ordered Sr0.5Ca1.5Cu (space group C2/m); r²SCAN; ΔE_f -0.06 eV atom⁻¹
Ti2PdZn (space group I4/mmm); r²SCAN; ΔE_f -0.38 eV atom⁻¹
Li2TlSbBr6 (space group R-3); r²SCAN+SOC; energy separation of the spin-split valence bands 0.00 meV; valence-band spin-splitting coefficient α 0.00 eV Å; conduction-band spin splitting Δ_c 0.00 meV; coefficient α of the linear-in-k spin splitting in the conduction band 0.00 eV Å
beta-Ca(BH4)2 (space group P4_2/m); r²SCAN; effective mass of holes in the a–b plane 1.1 mₑ; m_h* (∥ c) 1.5 mₑ